Simulation summary

trigonal ordered In0.5Ga0.5N (space group P3m1), substitutional cadmium impurity at the gallium site (site 3 of 3), 1 in 9 by PBE -> lattice constant a 3.421 Å, lattice constant c 16.77 Å, mean distance from the doped site to its 4 nearest neighbours 2.277 Å, change in volume per atom 1.880 %
rhombohedral Al5CuNi (space group R3m), neutral aluminum vacancy (site 3 of 5), 28-atom cell, from the pure elements by PBEsol -> defect formation energy 0.90 eV
orthorhombic O4ScTa (space group Cmc21) by MACE-MPA-0 (machine-learned potential) -> volume 13.0 Å³/atom
rhombohedral MnNiTe2 (space group R3m), isolated sheet, 1 layer by rev-vdW-DF2 -> net moment 0.85 μB/atom
NaLi2Rh3O6 (space group C2/m) by PBEsol -> energy of formation -1.23 eV/atom
antiperovskite Sc3InC (space group Pm-3m) by PBE -> volume 18.9 Å³/atom
trigonal Cd3Se2Te(11-20) (space group P3m1), 4.4 Å film by TPSS -> electron affinity 3.49 eV
dolomite-type B2BaO6Ti (space group R-3), substitutional antimony impurity at the titanium site, 1 in 4 by r²SCAN -> lattice constant a 5.056 Å, lattice constant c 16.81 Å, mean distance from the doped site to its 6 nearest neighbours 2.089 Å, change in volume per atom 2.926 %
monoclinic ordered PbSe0.8Te0.2(100) (space group C2/m), 12.6 Å film by HSE06@PBE -> ionization energy 4.89 eV
K4Ta3NbS12 (space group R3m) by PBEsol (remark: doubtful: the gap is so narrow that the bands may be inverted) -> hole mass (harmonic mean over directions) 0.651 m_e
TaWS3Se (space group P3m1), Sb substituting for S (site 3 of 6), 16.7% Sb by LDA+SOC -> density of states within about 0.4 eV of the Fermi level 0.301 states/eV per atom
monoclinic As2Nb(100) (space group C2/m), 16.4 Å film by LDA -> work function 4.93 eV
GaAl4P5 (space group Cm), neutral Al vacancy (site 3 of 4), 30-atom cell by PBEsol (remark: doubtful: the moment doesn't fit the electron count, so bands are partly filled on this k-mesh) -> net spin moment of the cell 1.371 μB, largest spin moment on one atom 0.205 μB
alpha-cristobalite O2Si(001) (space group P41212), 7.1 Å film by LDA -> electron affinity 4.93 eV; vs experiment: O2Si (amorphous): electron affinity 0.9 eV (300 K, approximate)
hexagonal C3Si2Ti (space group P63mc), substitutional nitrogen impurity at the carbon site (next to 4 Si), 16.7% N by rSCAN (remark: doubtful) -> net spin moment of the cell 0.235 μB, largest spin moment on one atom 0.217 μB
CdI2-type HfS2, isolated sheet, 2 layers by HSE06@PBE -> calculated smallest direct gap 3.055 eV